Formula & Case & Functional & Remark & Reactant adsorption energy (negative if bound) [eV] & Reaction energy after desorption of the gaseous product, relative to the separated reactants [eV] & Reaction energy for the lowest-energy site found, between separated reactants and separated products [eV] & Reaction energy excluding product desorption (separated reactants to adsorbed products) [eV] & Product desorption energy [eV] \\
\hline
α-cristobalite SiO2(101) with 4.9 single silanols per nm² & reaction O-SbCl2* + H2O → O-SbCl(OH)* + HCl (co-reactant's ligand exchange; following O-H* + SbCl3 → O-SbCl2* + HCl; the grafted Sb is bonded to one O of the surface), 1.63 nm² cell & RPBE//r²SCAN+rVV10 & not checked against measurements & -0.38 & 0.45 & 0.33 & 0.29 & 0.15 \\